Simulation summary

BEEF-vdW predicts that tetragonal cesium palladium bromide (Cs2PdBr4) (space group P4/mmm, no. 123) (compare: mixture) has a DFT formation energy E_form (BEEF-vdW) of -1.267 eV/atom, a σ(ΔE_f) over the BEEF-vdW ensemble of 0.098 eV/atom, an ensemble spread of the energy of decomposition into competing phases of 58 meV atom⁻¹ and an ensemble fraction with E < E(competing-phase mixture) of 80 %.
r2SCAN+rVV10 gives cubic thallium titanium fluoride (Tl2TiF6) (space group Fm-3m, no. 225) a formation energy of -2.99 eV/atom.
r²SCAN predicts that tetragonal cesium manganese nitride (CsMn2N2) (space group I4/mmm, no. 139) has an energy of the lowest non-ferromagnetic order relative to the ferromagnetic state of -312 meV per magnetic atom.
r2SCAN+U predicts that monoclinic potassium chromium fluoride (K3Cr4F12) (space group Pm, no. 6) has a formation energy of -2.92 eV/atom.
r2SCAN+rVV10 gives monoclinic Rb2SbBrCl4 (space group Cm, no. 8) a volume of 32.0 Å³/atom.
r²SCAN predicts that double perovskite La2NiTiO6 has a volume of 12.1 Å³/atom.
r²SCAN predicts that rhombohedral magnesium rhodium fluoride (MgRhF6) (space group R-3, no. 148) has a K_0 of 34 GPa.
r2SCAN+U predicts that orthorhombic cesium iron oxide (CsFeO2) (space group Pca21, no. 29) has a formation energy of -1.78 eV/atom.
GGA-PBE predicts that monoclinic K2MoO2S2 (space group C2/m, no. 12) has a ρ_calc of 2.57 g/cm³, an energy relative to the most stable decomposition products of 14 meV atom⁻¹ and an E_coh per atom of 4.46 eV/atom.
r²SCAN predicts that Re3S2Br5 (space group R3) has a total magnetic moment per atom of 0.00 Bohr magnetons per atom.
HSE06 gives orthorhombic sodium copper cadmium fluoride (Na2CuCdF7) (space group Imma, no. 74) a maximum local magnetic moment of 1.29 Bohr magnetons, a saturation magnetization of 0.00 T and an energy of the lowest non-ferromagnetic order relative to the ferromagnetic state of -120 meV per magnetic atom.
GGA-PBEsol gives SrHf2TaN5 (space group Cm) a ρ_calc of 9.49 g/cm³.